Simulation summary

crystal; symmetry; method; result
Ag4Cu2F9; C2/c; r²SCAN; "NN Cu–F separation 1.87 Å; NN Ag–F separation 2.30 Å"
trigonal La₂Au₄ZnBi; P3̄m1, No. 164; r²SCAN; "σ_abs/V for a small spherical nanoparticle in water at λ = 400–700 nm 18 μm²/μm³; σ_abs/V for a small spherical nanoparticle in water at λ = 700–1350 nm 6.3 μm²/μm³"